Simulation summary

## h-BN (P63/mmc), C on B's site next to C on B's site, at the measured lattice, charge +1, spin 1/2, about C2v symmetry, nucleus: B with 3 N at 1.42 to 1.52 Å, 2.49 Å from the atom with the most spin
DFT-HSE06 results
remark: in a test radical the isotropic part was over 25% off the all-electron value
principal ¹¹B hyperfine value (smallest in size): 1.28 MHz
principal ¹¹B hyperfine value (middle in size): 1.99 MHz
principal ¹¹B hyperfine value (largest in size): 2.44 MHz
core-polarization part of the isotropic ¹¹B hyperfine coupling: -0.29 MHz

## wurtzite GaN (No. 186), F_i–B_Ga, charge 0, spin 1/2, about Cs symmetry, nucleus: B with 1 F at 1.38 Å and 3 N at 1.62 to 1.63 Å, part of the defect, 3.38 Å from the atom with the most spin
DFT-HSE06 results
remark: in a test radical the isotropic part was over 25% off the all-electron value
principal ¹¹B hyperfine value (smallest in size): 5.87 MHz
principal ¹¹B hyperfine value (middle in size): 5.87 MHz
principal ¹¹B hyperfine value (largest in size): 13.6 MHz
core-polarization part of the isotropic ¹¹B hyperfine coupling: -1.89 MHz